DFT results

Crystal, Space group, Theory, Result
Sr₂GeI₆, R-3m, hybrid DFT (HSE06), computed energy gap 2.4 eV
Tl2CdSnCl6, R-3, r2SCAN+rVV10, electron eff. mass (ab plane) 0.44 m₀; electron mass parallel to the c-axis 0.51 m₀
Rh₃TiLa₂Ge₄, P-4m2, DFT (r2SCAN), mean Bader atomic volume of lanthanum 21.2 Å3; mean Bader atomic volume of titanium 12.0 Å3; mean Bader atomic volume of rhodium 21.0 Å3; mean Bader atomic volume of germanium 18.6 Å3
ZnPt₆Ba₂P, R-3m, DFT (r2SCAN), intensity reflection coefficient at 450 nm 51 %; intensity reflection coefficient at 550 nm 48 %; intensity reflection coefficient at 633 nm 48 %; intensity reflection coefficient at 650 nm 48 %
Ir₇Mg₄Si₆, Im-3m, DFT (r2SCAN), imaginary dielectric function ε2 (interband only) at 3 eV 15; imaginary dielectric function ε2 (interband only) at 5 eV 8.6
Bi₂CdBa, I4/mmm, r2SCAN+rVV10, imaginary dielectric function ε2 (interband only) at 0.5 eV 6.4; imaginary dielectric function ε2 (interband only) at 0.75 eV 7.3; imaginary dielectric function ε2 (interband only) at 1 eV 4.0; imaginary dielectric function ε2 (interband only) at 1.25 eV 3.5; imaginary dielectric function ε2 (interband only) at 1.5 eV 4.8; imaginary dielectric function ε2 (interband only) at 2 eV 10
In₅Ru₄La₉, I4/mmm, DFT (r2SCAN), computed energy gap 0.0 eV
Zn₅Pd₄Mg, P4/mmm, DFT (r2SCAN), formation enthalpy -0.5 eV per atom